DFT results

| Compound | Space group | System | Method | Formation energy from the elements [eV/atom] |
|---|---|---|---|---|
| Ti₆RhGa | Pm-3 | - | r2SCAN | -0.4 |
| Al₁₇O₂₄(AsO₄) | R3 | - | r2SCAN | -3.1 |
| CoCu2GaSb2 | I212121 | - | r2SCAN+rVV10 | 0.0 |
| BaHg11 | I41/amd | no spin | r2SCAN | -0.2 |